Computed values

Formula & Symmetry & Theory & Theoretical band gap [eV] \\
\hline
Cd4Zn2S3Se3 & P3m1 & rSCAN & 1.2 \\